Simulation summary

Calculations on C_O (site 4 of 5) in monoclinic InVO4 in C2/m (1 in every 16 substituted) with DFT-r2SCAN (remark: doubtful: differences from other cells or methods may come from unequal k-meshes, smearings or other settings) yield a largest spin moment on one atom of 0.956 μB.
With HSEsol, we obtain for the (100) surface of CeCuOTe in P4/nmm (4.0 Å film) a largest spin moment on one atom of 0.919 μB.
With AM05, we obtain for Ba2V3O9 in P21 a largest spin moment on one atom of 0.911 μB.
Calculations on the (10-10) surface of NbMoCo4 in P-3m1 (4.0 Å film) with DFT-r2SCAN (remark: doubtful) yield a largest spin moment on one atom of 1.776 μB.
With DFT (LDA), we obtain for CsOsF6 in R-3m a largest spin moment on one atom of 1.927 μB.
With r²SCAN+rVV10, we obtain for ZnCrAlS4 in Imma a largest spin moment on one atom of 2.859 μB.
With DFT-r2SCAN, we obtain for a (0001)-oriented ErH3O3 surface in P63/m (thickness t = 3.5 Å) (remark: not the ground state) a largest spin moment on one atom of 2.961 μB.
Calculations on a (100)-oriented Mg4MnSTe4 surface in I-4 (thickness t = 4.9 Å) with DFT-r2SCAN yield a largest spin moment on one atom of 4.474 μB.
Calculations on RbCrC2O6 in R-3 with PBEsol+SOC yield a largest spin moment on one atom of 2.802 μB and a largest orbital moment on one atom, in size of 0.036 μB.
With r²SCAN+D3(BJ), we obtain for Br_Te in Ca2TeCl2 in P-3m1 (1 in every 6 substituted) a largest spin moment on one atom of 0.046 μB.
With DFT-HSE06, we obtain for AuCrTe2 in R-3m a largest spin moment on one atom of 3.364 μB.
Calculations on the (11-20) surface of KMnSbI6 in P312 (7.6 Å film) with DFT-PBEsol (remark: doubtful: the result may have an error that comes from the set-up or the analysis) yield a largest spin moment on one atom of 4.309 μB.